First-principles data

## BaNiIn₂ (No. 63)
r²SCAN results
electrons per atom (filled shells, Ba 5p): 5.9
band centre from the Fermi level (filled shells, Ba 5p): -13.89 eV
electrons per atom (filled shells, Ni 3d): 9.0
band centre from the Fermi level (filled shells, Ni 3d): -1.43 eV
electrons per atom (filled shells, In 5s): 1.3
band centre from the Fermi level (filled shells, In 5s): -5.54 eV